DFT results

When C10H6Cl2N2S2 in P-1 (at 1 GPa) is calculated with MGGAC (remark: doubtful), the hole mass (harmonic mean over directions) is 5.388 m_e. When TiPtSi in P63mc is calculated with optPBE-vdW, the volume is 15.7 Å³ per atom.